DFT results

GeSe (P63/mmc, No. 194), +1.2% biaxial strain in the (10-10) plane by SCAN -> electronic DOS in a window of about ±0.2 eV centered on the Fermi energy 0.168 states/eV per atom, average Fermi velocity 4.371 10⁵ m/s
CrHfF6 (R-3, No. 148) by DFT (PBEsol) -> electronic DOS in a window of about ±0.2 eV centered on the Fermi energy 0.528 states/eV per atom, spin polarisation in the vicinity of the Fermi level 100 %, largest on-site spin moment 3.415 Bohr magnetons
NbAu2 (P6/mmm, No. 191), +2% biaxial strain in the (0001) plane by rMS-RPBEl -> electronic DOS in a window of about ±0.2 eV centered on the Fermi energy 0.316 states/eV per atom, strain energy per atom 17.26 meV per atom, mean biaxial stress (tension positive) 8.077 GPa
GdCoIn5 (P4/mmm) by PBEsol+U+SOC -> electronic DOS in a window of about ±0.2 eV centered on the Fermi energy 0.345 states/eV per atom, largest on-site spin moment 6.892 Bohr magnetons, largest single-atom μ_orb (magnitude) 0.010 Bohr magnetons
Pt7Ni (Fm-3m, No. 225), -2% uniaxial strain along [111] by DFT (r2SCAN) -> electronic DOS in a window of about ±0.2 eV centered on the Fermi energy 1.409 states/eV per atom, spin polarisation in the vicinity of the Fermi level -31.26 %, largest on-site spin moment 1.112 Bohr magnetons
SrLi2Ni (Cmcm) by hybrid DFT (HSE06) -> electronic DOS in a window of about ±0.2 eV centered on the Fermi energy 0.329 states/eV per atom, G_Hill 14.33 GPa, E_VRH 36.10 GPa, Hill-averaged Poisson ratio 0.259, longitudinal wave velocity of the polycrystalline aggregate 3.873 km/s, shear sound speed (polycrystalline) 2.208 km/s
Sb2Ga2Se3Te3 (P2/m, No. 10), +5.4% shear strain between [010] and [100] by HSE06+D3(BJ) -> electronic DOS in a window of about ±0.2 eV centered on the Fermi energy 0.278 states/eV per atom
Nb3MoAl2C2 (P3m1, No. 156) by DFT (r2SCAN) -> electronic DOS in a window of about ±0.2 eV centered on the Fermi energy 0.365 states/eV per atom, G_Hill 121.5 GPa, E_VRH 299.9 GPa, single-crystal elastic constant C11 330.7 GPa, single-crystal elastic constant C12 93.68 GPa, single-crystal elastic constant C13 134.5 GPa
TiSi2-type TiGe2, +1% uniaxial strain along [100] by HISS+SOC -> electronic DOS in a window of about ±0.2 eV centered on the Fermi energy 0.247 states/eV per atom, strain energy per atom 1.027 meV per atom, uniaxial normal stress (compression negative) 2.228 GPa
Nb2MnIn (P4/mmm, No. 123), -1.5% biaxial strain in the (001) plane, other dimensions held by WC -> electronic DOS in a window of about ±0.2 eV centered on the Fermi energy 0.758 states/eV per atom, average Fermi velocity 3.431 10⁵ m/s
Co2Cu4Al (C2/m, No. 12) by DFT (PBEsol) -> electronic DOS in a window of about ±0.2 eV centered on the Fermi energy 0.808 states/eV per atom, spin polarisation in the vicinity of the Fermi level -37.43 %
Pt7Al (Fm-3m), at 2 GPa by DFT (r2SCAN) (remark: doubtful) -> electronic DOS in a window of about ±0.2 eV centered on the Fermi energy 1.012 states/eV per atom
In5N2As3 (R3m, No. 160) by DFT (r2SCAN) -> electronic DOS in a window of about ±0.2 eV centered on the Fermi energy 0.091 states/eV per atom
V2RuNi2Si4 (P3m1, No. 156) by SCAN+rVV10 -> electronic DOS in a window of about ±0.2 eV centered on the Fermi energy 0.553 states/eV per atom, spin polarisation in the vicinity of the Fermi level 19.69 %, largest on-site spin moment 1.022 Bohr magnetons
Pt2Pb5 (R-3m, No. 166) by DFT (PBEsol) -> electronic DOS in a window of about ±0.2 eV centered on the Fermi energy 0.499 states/eV per atom, G_Hill 17.17 GPa, E_VRH 47.62 GPa, single-crystal elastic constant C11 95.48 GPa, single-crystal elastic constant C12 59.74 GPa, single-crystal elastic constant C13 61.29 GPa
KCaNb2O6 (Cmmm, No. 65) by DFT (PBEsol) -> electronic DOS in a window of about ±0.2 eV centered on the Fermi energy 0.175 states/eV per atom